Computed values

Al8Pd2Ir (space group C2/m)
functional: r²SCAN
field gradient Vzz (Ir): 19.8 ×10²¹ V/m²
field gradient's asymmetry (Ir): 0.83
quadrupole coupling size (Ir): 390 MHz
highest NQR line (Ir): 216 MHz

monolayer Bi2Te3 on RhTe2
functional: r2SCAN+rVV10
change of vacuum level on adding the sheet: -0.353 eV

ZnKAs (space group P6_3/mmc), electrons
functional: r2SCAN with spin–orbit coupling
highest power factor over relaxation time (600 K): 16 ×10¹⁰ W/(m K² s)

As2Se3 (space group P-1)
functional: r2SCAN with spin–orbit coupling
undoped Seebeck coefficient (600 K): -274 μV/K

IrNi8 (space group I4/mmm)
functional: r2SCAN with spin–orbit coupling
magnetic anisotropy constant: -2.51 MJ/m³
magnetic anisotropy energy: -0.17 meV per magnetic atom

cubic Ca(110) on trigonal GeO2(10-10)
functional: r2SCAN+rVV10
shortest distance across: 2.21 Å
interface dipole: -1.40 eV

ZnS (space group P6_3mc), electrons
functional: HSE06 with spin–orbit coupling
highest power factor over relaxation time (600 K): 4.7 ×10¹⁰ W/(m K² s)
highest power factor over relaxation time (900 K): 8.2 ×10¹⁰ W/(m K² s)

Al4GeS7 (space group Pmn2_1)
functional: r²SCAN
rms displacement along one axis at 0 K (Al): 0.054 Å
rms displacement along one axis at 0 K (Ge): 0.050 Å
rms displacement along one axis at 0 K (S): 0.061 Å